Computed values

We ran PBEsol ΔSCF on r2SCAN+rVV10 geometries on a surface Zn atom (bonded to 4 O; 1.3 Å below the adsorbate-free surface's top heavy atom; one of 2 alike) beside the adsorbed product of the step O-H* + ZnMe2 → O-ZnMe* + CH4 on hydroxylated w-ZnO(0001) with a bridging OH coverage of 5.6 nm⁻² (adsorbate coverage of 0.92 per nm²) (remark: its lab check passed, but had no case like this; the slab has an unscreened polarization field; the slab's own field lowers the top's lines by roughly 0.2 eV against the substrate's; its calibration, in a metal, may not carry over; the product may have lower forms) and found that its EB(Zn 2p3/2) (adsorbate-free surface E_vac = 0, calibrated to one experimental line) is 1024.38 eV. When a substitutional Ta impurity at the Al site (TaAl) in w-aluminum nitride (μ_tot(q = +2) = 0 μB, μ_tot(q = +1) = 1 μB) is calculated with r2SCAN (remark: from an extrapolated curve; such barriers missed their lab check, and real ones can be far lower), the classical barrier for electron capture at charge state +2 (configuration-coordinate diagram) is 0.65 eV. When the dissociation of adsorbed HCHO into adsorbed HCO and H on Br-precovered Mo(110) (6.2 Br atoms per nm²) (1.12 nm² surface supercell) is calculated with harmonic transition-state theory on RPBE//rev-vdW-DF2 (remark: any barrier to entering the layer is left out), the base-10 logarithm of the reaction probability per incident gas molecule at 300 °C, if not blocked by the layer is -0.4. When a substitutional Rh impurity at the Be site (RhBe) in wurtzite beryllia is calculated with HSE06 (remark: less sure for a partly filled d or f shell; the host's gap may be too narrow), the trap level Et − Ev (1-/2-) is 7.01 eV, the trap depth Ec − Et (1-/2-) is 2.55 eV, the trap level Et − Ev (2-/3-) is 7.76 eV and the trap depth Ec − Et (2-/3-) is 1.80 eV. When a substitutional Pt impurity at the Ge site (PtGe) in rutile germania (charge +1, spin 1/2, about D2h symmetry, nucleus: O with 2 Ge at 1.88 to 1.93 Å and 1 Pt at 1.95 Å, 1.95 Å from the atom with the most spin, mean of 4 alike) is calculated with r2SCAN on HSE06 geometries, the ¹⁷O quadrupolar coupling constant CQ is 8.33 MHz and the site spin magnetisation (Voronoi-cell integration) is 0.061 electrons. When H2* on Mo3Si(110) (Si-terminated) with 14.8 O per nm² pre-adsorbed (1.35 nm² surface supercell) is calculated with RPBE//rev-vdW-DF2 (remark: the same calculation in rev-vdW-DF2 missed its lab check on clean surfaces; the surface itself rearranges; the layer rearranges into a lower form than its reference; it binds differently on the clean surface), the shift in adsorption energy vs. the clean surface (positive if weaker) is 0.17 eV. We ran optB88-vdW//rev-vdW-DF2 on the reaction Rh(EtCp)(cod)* → Rh(cod)* + (EtCp)* on Rh(211) precovered with 11.2 H per nm² (1.78 nm² cell, cod: 1,5-cyclooctadiene) (remark: the same calculation in rev-vdW-DF2 missed its lab check on clean surfaces' barriers; the clean surface was searched harder than the layer; it binds differently on the clean surface) and found that its transition-state destabilization relative to the clean surface, both energies referenced to the gas (positive = less stable) is 0.66 eV. When diffusion of the Ti vacancy along the Σ5 (210)[001] symmetric tilt grain boundary in rock-salt TiN is calculated with r2SCAN (remark: not checked against measurements), the segregation energy relative to the same defect in bulk TiN (negative = favourable) is -0.28 eV.